First-principles data

- diamond cubic silicon, H$_{i}$–V$_{Si}$, charge -1, spin 1, about C3v symmetry, nucleus: Si with 3 Si at 2.34 to 2.37 Å, with the most spin, mean of 3 alike: HSE06 (remark: the ground state is unsure) Voronoi spin population of the atom 0.359 electrons, l = 0 projected spin population in the atom's PAW sphere 0.051 electrons, site-projected net spin of p character (PAW sphere) 0.117 electrons, atomic d spin population ρ$_{d}$ (PAW sphere) 0.001 electrons
- gas-phase dissociative ionization e⁻ + Si(CH2tBu)(OMe)3 → Si(OMe)3⁺ + CH2tBu + 2 e⁻: PBE0-D3(BJ)//ωB97X-D3(BJ) (remark: not checked against measurements) reaction threshold energy from thermochemistry at 0 K 10.02 eV
- gaseous GaCl2, name: gallium dichloride: binary-encounter-Bethe (BEB) theory on Hartree-Fock orbitals with an ωB97M-V threshold (remark: not checked against measurements) ⟨σ$_{ion}$ v⟩ for Maxwellian electrons at kT_e = 2 eV 2e-16 m³/s, ⟨σ$_{ion}$ v⟩ for Maxwellian electrons at kT_e = 3 eV 1.8e-15 m³/s, ⟨σ$_{ion}$ v⟩ for Maxwellian electrons at kT_e = 5 eV 1.2e-14 m³/s, ⟨σ$_{ion}$ v⟩ for Maxwellian electrons at kT_e = 10 eV 6.5e-14 m³/s
- reduced-density amorphous InGaZnO$_{4}$ (ρ = 5.53 g cm⁻³), Ga atom (with a share of the trapped electrons; neighbours O at 1.80 and 1.89 Å; nearest metal Ga at 2.46 Å; 3.21 Å from the defect) at interstitial H (charge -1; as a hydroxyl; nearest metals Zn at 2.4 Å, Ga at 2.5 Å, In at 2.5 Å, In at 2.8 Å and Ga at 3.2 Å): r²SCAN (remark: not checked against measurements; a learned potential made the glass; metals trap two of the electrons, and in HSE06 such forms are almost never as stable as charge +1; includes a lasting rearrangement of the glass; without the cell's charged background, about 0.2 eV higher per unit of positive charge; with the core hole its sign may differ) initial-state ΔBE(Ga 1s) vs. the Ga mean in the defect-free film 0.39 eV, initial-state gallium 1s core-electron binding energy minus that of the same atom without the defect 0.09 eV
- freestanding nanosheet of polar Pmn2_1-phase HfO$_{2}$ with (110) faces and 5 cation layers, indexed on a 3.4 × 5.1 × 3.8 Å cell, at +1.5% biaxial strain, bare: one-shot HSE06 on r2SCAN+rVV10 orbitals and geometries (remark: this method missed its lab check; the k-mesh can miss a band edge) E$_{vac}$ − E$_{VBM}$(bulk) averaged over both surfaces 8.12 eV
- PH$_{2}$/RhAl(110) with mixed Al/Rh termination: rev-vdW-DF2 (remark: this method missed its lab check) energy of formation from PH$_{3}$(g) and H$_{2}$(g) -1.70 eV
- wurtzite AlN with Sr on 4.17% of the cation sites and Hf on 4.17% of the cation sites, stress-free, one quasi-random Al44Sr2Hf2N48 cell: r²SCAN (remark: the same calculation in r2SCAN+rVV10 missed its lab check) ordinary component of the high-frequency dielectric tensor, E ⊥ c 4.43, ε$_{∞}$ parallel to c 4.62
- bare Ru(0001), reaction ZnEt* → Zn* + Et* (further dissociation; following ZnEt2 → ZnEt* + Et*; the grafted Zn is bonded to three Ru of the surface), 1.01 nm² cell: rev-vdW-DF2//r2SCAN+rVV10 (remark: not checked against measurements) reaction energy (negative = exothermic) -0.06 eV, ΔE$_{r}$ to the product at the lowest-energy site found -0.24 eV
- β-silicon nitride, O$_{i}$–C$_{Si}$, charge -2, C1 symmetry: r²SCAN (remark: further local modes may be missing) O–C bond length at the defect 1.219 Å, net integrated spin magnetization 0 μB
- amorphous 1:1:4 indium-gallium-zinc oxide, O atom (bonded to 4 Zn; 2.90 Å from the defect) at an O vacancy holding one H (charge -1; as H on metal; the missing O was bonded to 4 Zn; nearest metals Zn at 1.9 Å, Zn at 2.1 Å, Zn at 2.1 Å, Zn at 2.8 Å and Zn at 3.0 Å): LAK on r2SCAN geometries (remark: such values missed their lab check; a learned potential made the glass; it may ionize in a larger cell; metals trap two of the electrons, and in HSE06 such forms are almost never as stable as charge +1) ¹⁷O quadrupole coupling C_Q (eQV_zz/h) 0.68 MHz
- CoSi$_{2}$(110) slab with one C atom substituted at the Si site 3.8 Å below its Co/Si-terminated surface: BEEF-vdW on rescaled rev-vdW-DF2 geometries (remark: the same calculation in rev-vdW-DF2 missed its lab check on pure metals) reaction energy for C substitution on the Si site, consuming CH$_{4}$(g) and producing 2 H$_{2}$(g) and Si(s) 3.82 eV
- gas-phase dissociative ionization e⁻ + GaMe2(Me-amd) → GaMe(Me-amd) + CH3⁺ + 2 e⁻, Me-amd: N,N'-dimethylacetamidinato: r2SCAN-D4//ωB97X-D3(BJ) (remark: not checked against measurements) reaction threshold energy from thermochemistry at 0 K 13.19 eV
- Al(CH$_{3}$)BrCl* dissociation to Al(CH$_{3}$)Cl* + Br* on the Al$_{3}$Sc(111) surface exposing both Al and Sc: harmonic transition-state theory on RPBE//rev-vdW-DF2 log10 k$_{f}$(200 °C) in s⁻¹ 11.1, log10 k$_{f}$(300 °C) in s⁻¹ 11.3, log10 k$_{f}$(400 °C) in s⁻¹ 11.4, log₁₀(k_−1/s⁻¹), reverse step, per site with θ = 1 for each reacting adsorbate, T = 300 °C 9.2, log10 of the reactive sticking coefficient at 300 °C 0.0
- methylated amorphous SiO2 (a model of SiOCH), with 2.8 Si-CH3 and 1.4 OH per nm², reaction O-H* + SiPh(OMe)3 → O-SiPh(OMe)2* + MeOH (SiPh(OMe)3 = trimethoxy(phenyl)silane), 1.45 nm² cell, gas at 10 Pa: transition-state theory on rev-vdW-DF2//r2SCAN+rVV10 (remark: not checked against measurements; one patch of a glass that a learned potential made; the slab may have a lower form) k$_{B}$ T² d ln k$_{des}$/dT for the gaseous product at 250 °C 0.29 eV, 250 °C desorption rate constant of the gaseous product, as log10(k/s⁻¹) 12.6
- reaction Mo((CH3)3CN)2(N(CH3)2)2* → Mo(CH3C(CH2)(CH3)N)((CH3)3CN)(N(CH3)2)2* + H* on Si-terminated hexagonal MoSi2(10-11): rev-vdW-DF2 (remark: this method puts whole depositions too far uphill) ΔE$_{r}$ (each adsorbed species calculated separately) -0.61 eV
- gas-phase reaction Pt(CO)3(NMe3) → Pt(CO)2(NMe3) + CO: a collision-limit estimate on ωB97M-V//PBE0-D3(BJ) (remark: not checked against measurements; at the collision or kT/h limit) upper limit of log10 k∞ (k∞ in s⁻¹) at 300 °C 13.1, upper limit of log10 k∞ (k∞ in s⁻¹) at 400 °C 13.1
- gaseous BCl3(OMe2), name: trichloro(dimethyl ether)boron: ωB97X-D3(BJ) ZPVE 2.493 eV
- fluorinated (0001)-oriented alpha-phase Al$_{2}$O$_{3}$, fluorine areal density 15.3×10¹⁴ cm⁻², reaction Al* + 3 F* + en(g) → Al vacancy + AlF3(en)(g) (en = ethylenediamine) at a top Al atom (originally bonded to 3 O and 3 F), 1.37 nm² cell: ωB97M-V//r2SCAN+rVV10 (remark: not checked against measurements) net reaction energy per atom removed 2.57 eV
- wurtzite gallium(III) nitride, B$_{Ga}$–B$_{Ga}$, in its lowest form at each charge: r²SCAN (remark: not checked against measurements) lowest eigenvalue of the elastic dipole tensor in charge state +1, with the Fermi level at the VBM (positive for lattice expansion) -29.8 eV, intermediate principal double-force moment of the defect (elastic dipole, positive = expansive), charge +1, Fermi level at the top of the valence band -25.7 eV, largest elastic dipole eigenvalue at charge +1, Fermi energy at the valence-band maximum (positive if the lattice expands) -13.4 eV
- TiO$_{2}$ with an amorphous structure, one Ne atom, at one cell's bottleneck, in a ring of 5 Ti and 5 O atoms, centred 1.79 Å from the nearest atom of the undisturbed glass, closest contact Ne to O 2.18 Å: PBE0-D3(BJ) on r2SCAN+rVV10 geometries (remark: not checked against measurements; a learned potential made the glass) permeation activation energy E$_{P}$ (maximum along the most favorable pathway through the glass, measured from the free gas) 2.09 eV, diffusion energy barrier ΔE$_{diff}$ (top of the easiest pathway through the glass, with the lowest-energy site as zero) 1.73 eV
- pseudomorphic Ni/Pd(110): r2SCAN+rVV10 (remark: this method missed its lab check on wetting; the program warned about an electronic state; the slab's magnetism may be an artefact) energy per atom to add ML 1, referenced to strain-free bulk metal (negative if wetting) 0.00 eV, Δγ for the first monolayer, bulk-metal reference 0.01 J m-2, first-layer binding energy per atom with respect to isolated gas-phase atoms (positive if bound) 4.84 eV
- dissociative attachment of a free electron to CH$_{4}$ (gas phase, products CH$_{3}$⁻ and H): PBE0-D3(BJ)//ωB97X-D3(BJ) (remark: not checked against measurements) reaction threshold energy from thermochemistry at 0 K 4.40 eV
- adsorbed Cu monomer on a pseudomorphic Nb double layer on Mo(110): transition-state theory on RPBE with r2SCAN+rVV10's prefactor (remark: not checked against measurements; the added element's arrangement is assumed) jump rate per path along the easiest diffusion direction at 25 °C 2.8e+08 s⁻¹, jump rate per path along the easiest diffusion direction at 100 °C 1.5e+09 s⁻¹, jump rate per path along the easiest diffusion direction at 250 °C 1e+10 s⁻¹, jump rate per path along the easiest diffusion direction at 400 °C 2.9e+10 s⁻¹
- clean (111) surface of copper, surface Cu atom (bonded to 9 Cu, and to B and Br of the adsorbate; 0.1 Å above the adsorbate-free surface's top heavy atom; one of 3 alike) beside intact adsorbed BBr3, coverage 1.14 per nm²: RPBE ΔSCF on r2SCAN+rVV10 geometries (remark: its lab check passed, but had no case like this; at best metastable, as a reacted form is lower) Cu 2p3/2 BE (vs. E$_{F}$, one-point calibration to experiment) 932.89 eV, Cu 2p3/2 core-level shift with respect to the substrate line 0.08 eV
- polar orthorhombic (Pca21) ZrO2 with Si on 6.25% of the cation sites and uncompensated vacancies on 3.12% of the O sites, stress-free, one quasi-random Zr30Si2O62 cell, single domain, axis 1 the long one and 3 along the polarization as counted from fluorite: r2SCAN+rVV10 (remark: not checked against measurements) stiffness tensor element c$_{11}$ 329 GPa, stiffness tensor element c$_{22}$ 372 GPa, stiffness tensor element c$_{33}$ 375 GPa, stiffness tensor element c$_{23}$ 132 GPa, stiffness tensor element c$_{13}$ 109 GPa, stiffness tensor element c$_{12}$ 129 GPa
- the aqueous half-reaction [Sb(OH)5(H2O)] + 2 H⁺ + 2 e⁻ ⇌ [Sb(OH)3] + 3 H2O: LC-ωPBE-D3(BJ)/SMD//B3LYP-D4 with no outer waters (remark: the same calculation in ωB97M-V/SMD missed its lab check; the method's mean absolute error on like measurements is 0.44 V) E° vs SHE 0.75 V
- C (Fd-3m), Nb on C's site, charge +1, Nb relaxed off the site, no free-carrier scattering: HSE06 (partly with r2SCAN force constants) + T-matrix and Boltzmann transport (remark: the same calculation in r2SCAN missed its lab check on dopants that give free carriers; from a small supercell, whose images affect the defect strongly) concentration of defects at which the phonon thermal conductivity at 300 K falls by 10% 8.9e+17 cm⁻³, concentration of defects at which the phonon thermal conductivity at 300 K falls by 50% 1.3e+19 cm⁻³
- oxygen vacancy in amorphous In–Ga–Zn–O (In:Ga:Zn = 1:2:1), 171-atom sample no. 5: HSE06 + transition-state theory with r2SCAN prefactors (remark: a learned potential made the glass; not checked against measurements; corrected for the glass's own relaxation) defect diffusivity at 100 °C in charge state +2, as log10(D in cm²/s) -22.4, defect diffusivity at 200 °C in charge state +2, as log10(D in cm²/s) -17.9, defect diffusivity at 300 °C in charge state +2, as log10(D in cm²/s) -15.0, defect diffusivity at 400 °C in charge state +2, as log10(D in cm²/s) -12.9
- amorphous In-Ga-Zn oxide (In:Ga:Zn = 1:3:2), Zn atom (bonded to 5 O at 1.95 to 2.32 Å), defect-free, quenched sample 4: r²SCAN (remark: such values missed their lab check; a learned potential made the glass) nuclear quadrupole coupling constant C_Q of ⁶⁷Zn 21.9 MHz, quadrupolar asymmetry parameter η$_{Q}$ 0.69
- the bcc W(110) / 4 atomic planes of hcp Ti(0001) / hcp Ru(0001) junction, listed from the bottom up, matched at 10:9:12 surface cells, strained by up to 3.8%, each crystal's close-packed rows turned from the last one's by 0° then 29°: PBEsol + spin-orbit coupling + Landauer transport (remark: the same calculation in r2SCAN missed its lab check on sharp joins of pure metals; an idealized interface) specific resistance 3.27 fΩ m², 1 − T̄ for electrons incident from the lower W (T̄ = mean transmission probability) 67.6 %, mean probability of electron backscattering into the upper Ru for incidence from that side 86.2 %, ballistic Landauer conductance per unit area 0.2350 ×10¹⁵ S/m²
- molecule of O$_{2}$ occupying an interstice in an amorphous oxide of In and Ga in the atomic ratio 1:2, at a site beside a void where it rests at charge 0 as a triplet O2 molecule, with O bonded to no metal, and O bonded to no metal: DD-PBE0 (remark: a learned potential made the glass; not checked against measurements, and a related check on crystals missed; one site in one model; includes a lasting rearrangement of the glass) effective correlation energy U 0.24 eV
- wurtzite-type GaN with indium substituted on 33.3% of the cation sites, (0001) film at -1% biaxial strain, one quasi-random Ga32In16N48 cell, single domain: r2SCAN+rVV10 (remark: not checked against measurements) stiffness tensor element c$_{11}$ 316 GPa, stiffness tensor element c$_{12}$ 140 GPa, stiffness tensor element c$_{13}$ 105 GPa, stiffness tensor element c$_{33}$ 348 GPa, stiffness tensor element c$_{44}$ 74 GPa